Computed values

1. P diffusion along Si⁴⁺–O–Si⁴⁺ in a-SiO2 (model F, site 5, ∠Si–O–Si = 117°, q = +1): r2SCAN (VASP, relaxed, arrangements: 3) formation energy relative to the atom in crystalline Si and a host with the same charge 2.48 eV
2. S substituting for Si in atomic plane 1 of the interface between amorphous Ti0.50(Si,Ge)0.50 and Si0.5Ge0.5 (site 1, coordinated by 2 Ge and 2 Si, sample 11): HSE06 + spin-orbit coupling segregation energy from the bulk -1.58 eV, shift of the electron barrier -0.110 eV